the gas-phase dissociative electron attachment e⁻ + RuHF → RuH⁻ + F
functional: CCSD(T)//ωB97X-D3(BJ)
remark: not checked against measurements; a ground state's spin is unsure
thermochemical onset at 0 K: 3.76 eV

adsorbate-free Ru(0001), reaction F* + SiF3* → SiF4 (ligand's removal by a reducing agent's fragment; following SiF4 → SiF3* + F*; the grafted Si is bonded to three Ru of the surface), 1.01 nm² surface cell
functional: RPBE//r2SCAN+rVV10
remark: not checked against measurements
activation barrier: 0.32 eV
E_a,rev (from adsorbed products): 0.05 eV

H3O⁺-assisted hydrolysis of Zr(OH)3–OZr(OH)3 (a cluster mimicking ZrO2) at the Zr–O bond in water, 3 additional explicit water molecules, 1 M etchant, hydrolysis
functional: ωB97M-V/C-PCM//B3LYP-D4
remark: this method missed its lab check; the change with temperature is unreliable; the metal has fewer neighbors than in many solids, so may react far more easily than its film; the metal may hold too few waters; ωB97M-V's barriers on metals are below measured ones; forms with a further bridge, which can be much lower, were left out
log10 of the Eyring rate constant per bond (s⁻¹) at 80 °C and 1 M etchant: -0.8
log10 of the Eyring rate constant per bond (s⁻¹) at 160 °C and 1 M etchant: 1.5

gas-phase dissociation TiCl3(NHMe) → TiCl3 + NHMe
functional: B2GP-PLYP-D3(BJ)//ωB97X-D3(BJ)
remark: not checked against measurements
bond strength (BDE, 0 K): 3.46 eV

β-Si3N4(0001) with 6.0 NH2 and 6.0 NH per nm², gain peak (mostly the antisymmetric C-H stretch of CH3 bonded to O; the lower in wavenumber of 2 such) in the infrared difference spectrum (after less before, reacting groups only, field normal to the surface, 20 cm-1 line width) of the step N-H* + Hf(MeCp)2Me(OMe) → N-Hf(MeCp)2(OMe)* + CH4, 1.5 nm² cell
functional: r2SCAN+rVV10
remark: not checked against measurements; the product may have lower forms
IR intensity gained per cell (single-line equivalent at equal height): 24 km/mol

HCHO adsorbed on bare Ir(111), coverage 0.98 per nm², intact
functional: r2SCAN+rVV10
remark: at best metastable, as a reacted form is lower in r2SCAN+rVV10
shortest O(adsorbate)-Ir(surface) bond length: 2.15 Å
shortest C(adsorbate)-Ir(surface) bond length: 2.08 Å
largest adsorption-induced change in C-O bond length: 0.219 Å
largest adsorption-induced change in C-H bond length: -0.017 Å

reaction TaCp2* → Ta(Cp)* + (Cp)* on Si-terminated TaSi2(10-12)
functional: RPBE//rev-vdW-DF2
remark: this method puts whole depositions too far uphill
energy of reaction with all species adsorbed separately: -1.29 eV

8-layer stack of H-MoTe2 in AbA BcB CaC AbA BcB CaC AbA BcB stacking, site letters run upward through the stack, cations lowercase and anions uppercase
functional: optB86b-vdW
remark: not checked against measurements
valence band maximum with respect to the top-surface vacuum level: -5.033 eV
E_CBM w.r.t. the vacuum above the top surface: -4.421 eV

the gas-phase dissociative ionization e⁻ + HfCl4(NH3) → HfCl3(NH3) + Cl⁺ + 2 e⁻
functional: r2SCAN-D4//ωB97X-D3(BJ)
remark: not checked against measurements
thermochemical onset at 0 K: 18.20 eV

Ti [P63/mmc], Sc on Ti's site at the prismatic ⟨a⟩ edge dislocation, b = 1/3⟨11-20⟩, ξ ∥ [0001], gliding on (1-100), periodic images of the defect 9.2 Å apart along the line
functional: RPBE on PBEsol geometries
remark: the same calculation in r2SCAN missed its lab check in other metals
segregation energy to the dislocation, sign chosen so that positive means attraction: 0.38 eV

reduced-density amorphous InGaZnO4 (ρ = 4.75 g cm⁻³), Ga atom (neighbours O at 1.79, 1.82, 1.83 and 1.96 Å; nearest metal Zn at 3.17 Å; 2.59 Å from the defect) at interstitial H (charge +1; as a hydroxyl; nearest metals Zn at 2.5 Å, In at 2.6 Å, Ga at 2.6 Å, Zn at 2.6 Å and Zn at 2.8 Å)
functional: DFT-r2SCAN
remark: such values missed their lab check; a learned potential made the glass; includes a lasting rearrangement of the glass
quadrupole interaction constant C_Q of the ⁷¹Ga nucleus: 23.1 MHz
quadrupolar asymmetry parameter η_Q: 0.76

graphene-supported Sn_3 cluster, most stable cluster geometry obtained, surface reaction not included
functional: rev-vdW-DF2
remark: the same calculation in r2SCAN+rVV10 missed its lab check
−E_form per atom of the adsorbed cluster, relative to isolated adatoms (positive = stable): 1.55 eV
E_(N−1) + E_1 − E_N (adsorbed clusters and isolated adatom): 2.61 eV